Simulation summary

At the r²SCAN level, B in an interstitial site of the (114) symmetric tilt grain boundary about [1-10] in C11b MoSi2 (one impurity atom per 0.81 nm²) (remark: not checked against measurements; the host has moments that may be an artifact; the fracture surfaces are metastable) shows a ΔE_seg,FS of an interstitial solute from bulk MoSi2, no solute repositioning after cleavage (negative if bound) of -1.81 eV.
At the r²SCAN level, B incorporated interstitially at the interface of a commensurate heterostructure of tetragonal MoSi2(110) and N-terminated WC-type TaN(0001) (one solute atom per 0.71 nm², with TaN strained 2.8% and 2.5% to fit a 4:9 surface-cell match at 0.1° rotation) (remark: not checked against measurements; an idealized interface, with no sites tried inside the TaN; the host has moments that may be an artifact; the fracture surfaces are metastable) shows a free surface segregation energy, bulk MoSi2 interstitial site → TaN fracture surface (negative when surface-bound) of -3.12 eV.